{"compound": "pyrite-type platinum pernitride", "system": "uniaxial strain ε = +1.5% along [001]", "method": "DFT (PBEsol)", "computed band gap [eV]": 1.46}
{"compound": "Al₃In₄P₅As₂", "space_group": "No. 160", "method": "PET-MAD-S 1.6 (machine-learned potential)", "lowest zone-center optical phonon frequency (negative if imaginary) [cm^-1]": 32.59}
{"compound": "B1 tantalum carbide", "lab value": "bulk modulus 283 GPa (rock salt, single crystal, from measured single-crystal elastic constants)", "method": "WC", "B_0 [GPa]": 344}
{"compound": "Zr₂Ti₂O", "space_group": "No. 123", "system": "ε_biax = +1.6% in the (110) plane", "method": "WC", "DOS within ~0.2 eV of E_F [states/eV per atom]": 1.101}
{"compound": "NiPtCu₄", "space_group": "No. 6", "method": "DFT (r2SCAN)", "average distance from the Cu site to its 12 nearest neighbors [angstrom]": 2.571}
{"compound": "Ti₂TaS₂Se₄", "space_group": "No. 8", "method": "HSEsol", "computed band gap [eV]": 0.00}
{"compound": "IrLaSbO₆", "space_group": "No. 149", "method": "DFT (r2SCAN)", "average volume per atom [Å³/atom]": 14.0}
{"compound": "IrMnZr", "space_group": "No. 74", "system": "ε_biax = +0.75% in the (001) plane", "method": "DFT (r2SCAN)", "total magnetic moment per atom [μB/atom]": 0.00}
{"compound": "GaIn₃S₄", "space_group": "No. 8", "system": "ε_biax = -1% in the (100) plane", "method": "r2SCAN+D3(BJ)", "a [angstrom]": 16.34, "unit-cell edge length b [angstrom]": 3.753, "cell parameter along the c axis [angstrom]": 6.531, "ρ_calc [g/cm³]": 4.539, "mean NN distance [angstrom]": 2.436, "minimum first-shell distance around In [angstrom]": 2.483}
{"compound": "LaNi4Ge", "space_group": "Cmmm", "method": "MACE-MPA-0 (machine-learned potential)", "remark": "without LO-TO splitting", "highest optical phonon frequency at Γ [cm^-1]": 270}
{"compound": "PdS2Br6", "space_group": "P-1", "system": "at 8 GPa", "method": "B1WC", "computed band gap [eV]": 1.50}
{"compound": "Fe₃Cr", "space_group": "No. 194", "method": "MACE-MPA-0 (machine-learned potential)", "Hill-averaged shear modulus G_H [GPa]": 54.68, "Hill-averaged Young's modulus [GPa]": 137.7, "elastic tensor component C11 [GPa]": 208.5, "elastic tensor component C12 [GPa]": 84.18, "elastic tensor component C13 [GPa]": 12.79, "elastic tensor component C33 [GPa]": 224.3}
{"compound": "Ag₂SrBaO₈", "space_group": "No. 1", "method": "DFT (r2SCAN)", "remark": "doubtful", "hole effective mass (harmonic mean over directions) [m_e]": 3.204}
{"compound": "Cs2BaPb2Te4", "space_group": "C2/m", "system": "+2.4% shear strain between [001] and [010]", "method": "DFT (PBEsol)", "computed band gap [eV]": 0.81}
{"compound": "molybdenum disulphide (MoS₂)", "space_group": "No. 187", "system": "ε_biax = +3% in the (0001) plane", "method": "DD-RSH-CAM", "computed band gap [eV]": 1.15}
{"compound": "HgGeSe", "space_group": "No. 31", "method": "DFT (r2SCAN)", "remark": "doubtful: it relaxed to a cell whose proportions differ from the given one's by over 8%", "heat of formation [eV per atom]": -0.10}
{"compound": "MnP-type zirconium monotelluride", "system": "at 1 GPa", "method": "DFT (LDA)", "DOS within ~0.2 eV of E_F [states/eV per atom]": 0.430}
{"compound": "InAg₄Ba₂Si₃", "space_group": "No. 115", "method": "AM05", "average volume per atom [Å³/atom]": 22.4}
{"compound": "Tl₂Ni₃Se₂", "space_group": "No. 166", "method": "DFT (r2SCAN)", "computed band gap [eV]": 0.00}
{"compound": "VRuCoAl", "space_group": "P4mm", "system": "on the lattice of VRuCoGa", "method": "mBEEF", "DOS within ~0.2 eV of E_F [states/eV per atom]": 0.499, "⟨v_F⟩ [10⁵ m/s]": 1.958, "DOS spin polarization near E_F [%]": 85.54, "max. atomic spin moment m_s [μB]": 1.092}
{"compound": "PtFe₂B₂", "space_group": "No. 127", "method": "DFT (r2SCAN)", "total magnetic moment per atom [μB/atom]": 1.09}
{"compound": "Al₃CuPt₄", "space_group": "No. 10", "method": "DFT (PBEsol)", "elastic-constant Debye temperature T_D [K]": 315.0}
{"compound": "Fe5PtPd3Ni", "space_group": "P4mm", "method": "DFT (r2SCAN)", "total magnetic moment per atom [μB/atom]": 1.73}
{"compound": "Cr₄NbTa₁₁", "space_group": "No. 221", "system": "uniaxial strain ε = +2% along [111]", "method": "DFT (r2SCAN)", "DOS within ~0.4 eV of E_F [states/eV per atom]": 1.189, "E(ε) − E(0) [meV atom⁻¹]": 1.941, "uniaxial normal stress (compression negative) [GPa]": 1.963}
{"compound": "In₂AlSe₃", "space_group": "No. 1", "system": "uniaxial strain ε = +1.2% along [010]", "method": "SevenNet-0+D3(BJ) (machine-learned potential)", "average volume per atom [Å³/atom]": 28.2}
{"compound": "C3H3BrN2S3", "space_group": "P21/m", "method": "LC-ωPBE", "computed band gap [eV]": 7.26}
{"compound": "SnCuIn₂", "space_group": "No. 225", "system": "at 4 GPa", "method": "DFT (PBEsol)", "remark": "doubtful", "⟨v_F⟩ [10⁵ m/s]": 8.406}
{"compound": "FeAg3F7", "space_group": "Cmmm", "system": "+1.8% shear strain between [100] and [001]", "method": "DFT (PBEsol)", "DOS within ~0.4 eV of E_F [states/eV per atom]": 0.537, "DOS spin polarization near E_F [%]": 35.68, "max. atomic spin moment m_s [μB]": 3.981, "E(ε) − E(0) [meV atom⁻¹]": 0.081, "shear stress component [GPa]": 0.137}
{"compound": "TiIr2B4", "space_group": "Immm", "method": "PET-OMat-S (machine-learned potential)", "lowest zone-center optical phonon frequency (negative if imaginary) [cm^-1]": 117.9}
{"compound": "HfGe2Si3N8", "space_group": "Pm", "method": "DFT (r2SCAN)", "average volume per atom [Å³/atom]": 12.0}
{"compound": "Zn₂Fe₅Si", "space_group": "No. 65", "method": "DFT (r2SCAN)", "remark": "not the ground state; doubtful: it includes the strain energy of another functional's geometry", "heat of formation [eV per atom]": -0.03}
{"compound": "Nb3Mo3SnGe", "space_group": "R3", "method": "DFT (r2SCAN)", "B_0 [GPa]": 209}